First-principles data

Crystal; System; Theory; Remark; ΔE_seg, most stable site, referenced to the like site in bulk TiSi2 (negative for binding) [eV]
Mo occupying Si sites at the (011) twin plane in C54 TiSi2; 0.88 solute atoms per nm², with a the shortest axis and c the longest; RPBE; not checked against measurements; -0.37